DFT results

At the r2SCAN level, B-site Cd in the core of the 30° B-core Shockley partial in BAs (space group F-43m) (Burgers vector 1/6⟨112⟩, line along ⟨110⟩, glide plane (111), core structure: glide set, with its core atoms paired along the line, one defect per 13.5 Å of line) (remark: this method missed its lab check in Si; includes the potential of a charged line, which depends on the cell) shows an E$_{b}$ to the dislocation (q = +1, E$_{b}$ > 0 attractive) of 1.59 eV. At the r2SCAN level, As-site O in the core of the 90° As-core Shockley partial in AlAs (space group F-43m) (Burgers vector 1/6⟨112⟩, line along ⟨110⟩, glide plane (111), core structure: glide set, with the double-period reconstruction, one defect per 16.1 Å of line) (remark: this method missed its lab check in Si; includes the potential of a charged line, which depends on the cell) shows a binding energy to the dislocation (positive = attractive) at a Fermi level 0.78 eV above the VBM of 2.43 eV and a binding energy to the dislocation (positive = attractive) at a Fermi level 1.18 eV above the VBM of 3.44 eV. At the r2SCAN level, 90° Shockley partial dislocation with an Zr interstitial in Si (space group Fd-3m) (Burgers vector 1/6⟨112⟩, line along ⟨110⟩, glide plane (111), core structure: glide set, with the single-period reconstruction, one defect per 15.4 Å of line) (remark: this method missed its lab check; the clean core has a lower form, which was corrected for) shows a binding energy to the dislocation (positive = attractive) at a Fermi level 0.08 eV above the VBM of 1.31 eV and a binding energy to the dislocation (positive = attractive) at a Fermi level 0.59 eV above the VBM of 1.48 eV. According to dielectric-dependent r²SCAN hybrid on r²SCAN geometries, Fe_Ga at a perfect a-type screw dislocation in the basal plane in GaN (space group P6$_{3}$mc) (Burgers vector 1/3⟨11-20⟩, line along ⟨11-20⟩, core structure: shuffle set, in the middle of a six-membered ring, one defect per 12.7 Å of line) (remark: the same calculation in r2SCAN missed its lab check in Si) has an E$_{b}$ to the dislocation (q = 0, E$_{b}$ > 0 attractive) of 0.41 eV. At the HSE06 on r²SCAN geometries level, C interstitial at an a-type TED in AlN (space group P6$_{3}$mc) (Burgers vector 1/3⟨11-20⟩, line along [0001], glide plane (1-100), core structure: 4 ring, one defect per 10.0 Å of line) (remark: the same calculation in r2SCAN missed its lab check in Si; the clean core has a lower form, which was corrected for; the core shifts or is rebuilt, so it depends on the defects' spacing) shows a binding energy to the dislocation (positive = attractive) at a Fermi level 0.5 eV above the VBM of 5.35 eV and a binding energy to the dislocation (positive = attractive) at a Fermi level 3.72 eV above the VBM of 5.89 eV. According to PBEsol, interstitial nitrogen atom at the 1/2⟨111⟩ screw dislocation in Nb (space group Im-3m) (b = 1/2⟨111⟩, ξ ∥ ⟨111⟩, defect repeated periodically every 8.5 Å along the line) (remark: the same calculation in r2SCAN missed its lab check in other metals) has a defect–dislocation binding energy, positive for attraction of 0.16 eV. According to HSE06 on r²SCAN geometries, B dopant on the Si sublattice at the C core of the 90° Shockley partial on the basal plane in SiC (space group P6$_{3}$mc) (4H polytype, Burgers vector 1/3⟨1-100⟩, line along ⟨11-20⟩, glide plane (0001), core structure: glide set, with the single-period reconstruction, one defect per 12.3 Å of line) (remark: the same calculation in r2SCAN missed its lab check in Si) has an E$_{b}$ to the dislocation (q = -1, E$_{b}$ > 0 attractive) of 0.52 eV and an E$_{b}$ to the dislocation (q = 0, E$_{b}$ > 0 attractive) of 1.65 eV. At the r2SCAN level, hydrogen interstitial at the P-core 30-degree Shockley partial in InP (space group F-43m) (Burgers vector 1/6⟨112⟩, line along ⟨110⟩, glide plane (111), core structure: glide set, with its core atoms paired along the line, one defect per 16.7 Å of line) (remark: this method missed its lab check in Si; includes the potential of a charged line, which depends on the cell) shows a defect–dislocation binding energy at midgap E$_{F}$, q = -1 at the core and q = +1 in the bulk, positive for attraction of 0.91 eV, an E$_{b}$ to the dislocation (q = +1, E$_{b}$ > 0 attractive) of 0.27 eV and an E$_{b}$ to the dislocation (q = -1, E$_{b}$ > 0 attractive) of 1.95 eV.